CsRbH2Br4 (I422)
functional: PBEsol+D3
remark: doubtful
reciprocal of the direction-averaged inverse hole effective mass: 1.057 m_0

MgHgZnSe3 (Pmm2)
functional: DFT-PBEsol
reciprocal of the direction-averaged inverse hole effective mass: 0.210 m_0
Hill shear modulus: 17.90 GPa
VRH Young's modulus: 48.35 GPa
isotropic Poisson ratio (VRH): 0.350
isotropic aggregate VP: 3.698 km s⁻¹

Cd2Zn4Se4STe (P1)
functional: r²SCAN+D3(BJ)-ATM
reciprocal of the direction-averaged inverse hole effective mass: 0.317 m_0

Ag7TaO6 (R3)
functional: DFT-r2SCAN
reciprocal of the direction-averaged inverse hole effective mass: 1.667 m_0

CsYSe2 (R3m)
functional: DFT-r2SCAN
remark: doubtful
reciprocal of the direction-averaged inverse hole effective mass: 0.574 m_0

AgMg2GaS4 (I-42m)
functional: mBJ
reciprocal of the direction-averaged inverse hole effective mass: 2.507 m_0

Ca3Al3Si2NbO14 (P321)
functional: DFT-r2SCAN
remark: doubtful
reciprocal of the direction-averaged inverse hole effective mass: 3.023 m_0

AuGaTe2 (I-42d)
functional: DFT-HSE06
remark: doubtful: the gap is so narrow that the bands may be inverted
reciprocal of the direction-averaged inverse hole effective mass: 0.060 m_0

KTaF6 (R-3m)
functional: DFT-r2SCAN
reciprocal of the direction-averaged inverse hole effective mass: 3.607 m_0
relative energy vs. the R-3 polymorph: -7.45 meV atom⁻¹

BaCuBiSe3 (P2_1/m)
functional: DFT-PBEsol
remark: doubtful
reciprocal of the direction-averaged inverse hole effective mass: 1.215 m_0

KAuH2 (Immm)
functional: vdW-DF-cx
reciprocal of the direction-averaged inverse hole effective mass: 0.537 m_0

Ag2HgGeS2Te2 (C2)
functional: mTASK
reciprocal of the direction-averaged inverse hole effective mass: 0.310 m_0